DFT results

rev-vdW-DF2 predicts that Fe3Co in P2/m has an E_f of 0.00 eV atom⁻¹.
rMS-RPBEl gives Cu1 Pd2 Sn3 in R3̄c (remark: doubtful: it includes the strain energy of another functional's geometry) an E_f of -0.40 eV atom⁻¹.
SevenNet-l3i5 (machine-learned potential) gives MoNiB2 in Pnma (remark: doubtful: it relaxed to a cell whose proportions differ from the given one's by over 8%) an E_f of -0.41 eV atom⁻¹.
DFT-r2SCAN predicts that BaScAuTe3 in Cmcm has an E_f of -1.32 eV atom⁻¹.
AM05 predicts that IrNi3Pt6Al2 in P3m1 (remark: doubtful: it includes the strain energy of another functional's geometry) has an E_f of -0.23 eV atom⁻¹.
SCAN+rVV10 gives Br3 C6 F3 in C2/c (remark: doubtful: it includes the strain energy of another functional's geometry) an E_f of -0.46 eV atom⁻¹.
r2SCAN+rVV10 predicts that La1 O8 Ta2 Y1 in P2 (remark: doubtful: it includes the strain energy of another functional's geometry) has an E_f of -3.62 eV atom⁻¹.
WC predicts that Bi1 S2 Sn1 Y4 in P2/m (remark: doubtful: it includes the strain energy of another functional's geometry) has an E_f of -1.44 eV atom⁻¹.
DFT-r2SCAN gives Ba2FeNbO6 in P4/mmm (started as P4/mmm) an E_f of -2.86 eV atom⁻¹.
PET-MAD-S 1.6 (machine-learned potential) gives HfTiAsSb in P63mc an E_f of -0.75 eV atom⁻¹.
MACE-MPA-0 (machine-learned potential) predicts that Ag2 Nb1 in P6/mmm has an E_f of 0.28 eV atom⁻¹.
DFT-HSE06 gives Au1 Li1 O4 Sr2 in P4/mmm an E_f of -1.92 eV atom⁻¹.